Simulation summary

[hybrid DFT (HSE06)] Ni2Pt3Ti5Ge5 [C2], under 15 GPa pressure: average volume per atom = 15 A^3/atom
[DFT (r2SCAN)] V2CuO6 [P-1], -2% strain applied along the [001] axis: average volume per atom = 12 A^3/atom